First-principles data

LC-ωPBE-D3(BJ)/SMD//B3LYP-D4 run on aqueous-phase Ge–Si bond scission by HF + H3O⁺ in the SiGe model cluster Ge(SiH3)2(OH)-SiH3, 3 further explicit waters, etchant at 1 mol/L, its parts already together, an alternative to the lowest path found, dissociative path (remark: this method missed its lab check; rough, as a constrained structure stands in for a saddle; ωB97M-V's barriers for Ge and SiGe are far above those from measured etch rates) finished: largest free energy barrier at 25 °C measured from the reactants or any preceding minimum = 181.9 kJ/mol
r2SCAN+rVV10 on rescaled rev-vdW-DF2 geometries run on diffusion of subsurface H toward the Al-terminated NiAl(100) surface, H adlayer at 10.6 at./nm² (7 at./cell), only the most weakly held atom starting below the surface, from its energetically preferred site within a depth of 2.15 Å to its preferred surface site (remark: not checked against measurements) finished: overall energy barrier without zero-point correction = 0.11 eV